Computed values

r2SCAN+rVV10//rev-vdW-DF2 predicts that the reaction CH3C(O)CHC(CH2)O* → CH3C(O)CHCCH2* + O* on Si-terminated IrSi(011) (axes b < a < c) precovered with 2.5 OH per nm² (1.57 nm² surface supercell) (remark: not checked against measurements) has a reaction energy with each species adsorbed separately of 0.62 eV.
r2SCAN+rVV10//rev-vdW-DF2 predicts that Ru(acac)2(CO)₂* → Ru(acac)(CO)₂* + acac* on Ru(101̄5)/Al (5.9 Al per nm²) (1.69 nm² cell, acac: acetylacetonate) (remark: the same calculation in rev-vdW-DF2 missed its lab check on clean surfaces' barriers; the barrier may be too high, as the path starts above the reactants' lowest state; an earlier saddle may be higher) has a transition-state energy relative to the adsorbed reactant of 0.56 eV and a saddle-point energy with respect to the gaseous reactant of -4.52 eV.
r2SCAN-D4/SMD//B3LYP-D4 predicts that HF-mediated W–O bond scission in the WO₃ model cluster WO₂(OH)-OWO₂OH in water (pathway with the entering group first bound to the metal, at 1 M etchant with 2 more explicit waters) (remark: this method missed its lab check; no saddle was found, so a constrained structure stands in for it; includes the metal's uptake of water; the metal may hold too few waters; forms with a further bridge, which can be much lower, were left out) has a ΔG(separated reactants → W-O cleavage TS3) at 25 °C of -1.1 kJ/mol.
r2SCAN meta-GGA predicts that an H on metal at interstitial H (charge -1) in amorphous-phase In₂O₃ (remark: such values missed their lab check, which had only other elements; a learned potential made the glass; some sites aren't minima in HSE06; some sites include a lasting rearrangement of the glass; most sites probably have a lower form) has a mean abs(C_Q) for ²H over 28 sites of 0.049 MHz, a lowest absolute value of C_Q(²H) across 28 sites of 0.019 MHz, a max. absolute ²H QCC (C_Q, 28 sites) of 0.084 MHz, a 1σ scatter of absolute ²H C_Q values over 28 sites of 0.017 MHz, a size of the quadrupole coupling C_Q of ²H, mean over the 3 sites where it's bonded to 1 In of 0.045 MHz and a size of the quadrupole coupling C_Q of ²H, mean over the 22 sites where it's bonded to 2 In of 0.052 MHz.
RPBE//rev-vdW-DF2 gives the reaction Al(CH3)* + H* → Al* + CH4* on Al/Cu-terminated η2-CuAl(001) (axes b < c < a) (remark: a lower minimum lies just before the saddle) a barrier height from the separately adsorbed reactants of 1.44 eV.
rev-vdW-DF2 gives the band of the O-H stretch of weakly hydrogen-bonded OH bonded to Si (the lower in wavenumber of 2 such; 2 modes per cell) at the reacting site after the step Zn-O-H* + HfCl4 → Zn-O-HfCl3* + HCl (earlier: ZnMe2 binds at O-H and loses Me as CH4, then H2O replaces the grafted group's Me with OH, releasing CH4) on α-cristobalite SiO2(101) with 4.9 single silanols per nm² (1.6 nm² cell) (remark: the product may have lower forms) a mean bond length ⟨r⟩ of the stretching bonds of 0.979 Å.
harmonic transition-state theory on optB88-vdW//rev-vdW-DF2 gives MoCl₄* → MoCl₃* + Cl* on Mo(321) precovered with 5.4 Si/nm² (1.11 nm² surface supercell) (remark: the same calculation in rev-vdW-DF2 missed its lab check on clean surfaces' barriers; it may split as it lands; may be too fast, as any rise to the separated fragments isn't counted) a log10 of the forward rate constant in s⁻¹ at 200 °C of 12.4, a log10 of the forward rate constant in s⁻¹ at 300 °C of 12.4 and a log10 of the forward rate constant in s⁻¹ at 400 °C of 12.5.
DFT (PBEsol) gives a single Co atom adsorbed on a pseudomorphic Ni bilayer on Cu(100) (remark: the added element's arrangement is assumed) a place-exchange energy with a surface atom of -0.117 eV.
HISS gives a single Ge vacancy in the near-interface region of GeO₂ on (001)-oriented Ge (0.1 Å into the amorphous GeO2 from interface 2, at a site bonded to 1 Ge + 3 O, Fermi level at the VBM of Ge, against Ge) (remark: one site in one model; includes a wider rearrangement of the stack; not checked against measurements) a formation energy of the defect with charge q = 0 of 0.71 eV.
r2SCAN meta-GGA predicts that a Ga atom (bonded to 5 O; 3.92 Å from the defect) at interstitial H (charge -1; as a hydroxyl; nearest metals Ga at 2.5 Å, Ga at 2.6 Å, In at 2.7 Å, In at 3.2 Å and Ga at 3.2 Å) in amorphous In-Ga-O with In:Ga = 1:2 (remark: not checked against measurements; a learned potential made the glass; metals trap two of the electrons, and in HSE06 such forms are almost never as stable as charge +1; without the cell's charged background, about 0.2 eV higher per unit of positive charge; with the core hole its sign may differ) has a ΔEB(Ga 1s, initial state) with respect to the pristine-film Ga average of -0.04 eV and an initial-state contribution to the Ga 1s binding energy shift, referenced to the same atom with no defect present of 0.02 eV.
r2SCAN meta-GGA predicts that O-site N with added H close to the a-HfO₂/a-In₂O₃ interface (distance from interface 1 into the amorphous In₂O₃: 2.3 Å) (remark: one site in one model; includes a wider rearrangement of the stack; the passivant doesn't stay bonded at the defect; not checked against measurements) has an Eb(H) at constant q = +4 (vs. free H atom, Eb > 0 means bound) of 2.91 eV and an Eb(H) at constant q = +3 (vs. free H atom, Eb > 0 means bound) of 3.83 eV.
HSE06 hybrid DFT predicts that a titanium monovacancy in anatase TiO₂ (net spin moment: 2 μB for charge 0, 1 μB for charge -1, metastable defect configuration for charge -1) (remark: one charge is never the lowest (negative U); the host also self-traps holes; from an extrapolated curve; such barriers missed their lab check, and real ones can be far lower) has a classical hole trapping barrier from configuration-coordinate potential energy curves, defect charge -1 before capture of 0.08 eV and a nonradiative hole capture barrier in the Marcus approximation, charge state -1 before capture of 0.03 eV.